First-principles data

When YZrCu4Si4 (P4/mmm) is calculated with DFT (PBEsol), the compression modulus is 143 GPa.
We ran r2SCAN meta-GGA on a neutral cobalt monovacancy (next to 9 Co and 3 Pd) in NiPdCo4 (P-6m2, hexagonal) (54-atom supercell, referenced to the pure elements) and found that its defect formation energy is 1.75 eV.
When a silicon atom occupying a selenium lattice site (site 1 of 2) in 4Hb-TaSe2 (1 of 24 replaced) is calculated with PET-OMAD-S (machine-learned potential) (remark: doubtful: it includes the strain energy of another functional's geometry), the substitution energy E_sub is 2.15 eV.
When SnSc4Se2S (Imma, orthorhombic) is calculated with HSE06 hybrid DFT, the theoretical VBM–CBM gap is 0.00 eV.
When MnK6Te4 (P6_3mc, hexagonal) is calculated with HSE06 hybrid DFT, the theoretical largest spacing between adjacent energy levels near the Fermi level is 2.341 eV, the theoretical energy of the lowest unoccupied state relative to the highest occupied state is 2.341 eV and the highest spin magnetic moment among all atomic sites is 4.615 μ_B.
When an InCuRhNb(110) slab (F-43m, cubic) (6.7-Å-thick slab) is calculated with BLYP, the theoretical VBM–CBM gap is 0.00 eV.
We ran r2SCAN+D4 on a neutral cadmium monovacancy (site 1 of 3) in Cd5Rb2As4 (Cmcm, orthorhombic) (44-atom supercell, referenced to the pure elements) (remark: doubtful: it includes the strain energy of another functional's geometry) and found that its defect formation energy is 1.81 eV.
We ran HSE06 hybrid DFT on a silver atom occupying a gold lattice site (10-fold site) in Au5MgAs (P4/mmm, tetragonal) (1 of 20 replaced) and found that its mean density of states in a window of roughly ±0.4 eV centred on E_F is 0.316 states/eV per atom.